{"compound": "(0001) Cr3Fe surface", "space_group": "No. 166", "system": "5.6 Å film", "method": "PBEsol+DMFT", "calculated energy band gap [eV]": 0.00}
{"compound": "Zr2Sn", "space_group": "No. 62", "system": "neutral Vac_{Zr} (site 1 of 2), 24-atom cell", "method": "GGA-PBEsol", "average DOS within approximately ±0.4 eV of the Fermi level [states/eV per atom]": 0.904}
{"compound": "CaAu6Si2", "space_group": "No. 123", "system": "Pt_{Au} (14-fold site), 1 in 24", "method": "r2SCAN meta-GGA", "a-axis length [Å]": 4.450, "c lattice constant [Å]": 8.299, "average of the 14 shortest interatomic distances from the doping site [Å]": 2.970, "relative variation of the volume per atom [%]": -0.322}
{"compound": "CoSi4", "space_group": "P3121", "system": "Ni substituting for Co, 1 in 6", "method": "N12", "average DOS within approximately ±0.4 eV of the Fermi level [states/eV per atom]": 0.271}
{"compound": "(100) Ba8Ca surface", "space_group": "No. 139", "system": "6.4 Å film", "method": "HSE12s", "calculated energy band gap [eV]": 0.00}
{"compound": "Sc5AgSeS7", "space_group": "No. 160", "method": "r2SCAN meta-GGA", "E_form [eV per atom]": -1.93}
{"compound": "NbVB", "space_group": "I4/mmm", "system": "(100) surface, 4.9 Å film", "method": "optB88-vdW", "average DOS within approximately ±0.2 eV of the Fermi level [states/eV per atom]": 1.057}
{"compound": "CdHg5Te6", "space_group": "No. 1", "system": "Cu_{Hg} (site 3 of 5), 1 in 10", "method": "WC", "calculated energy of the lowest unoccupied state relative to the highest occupied state [eV]": 0.000}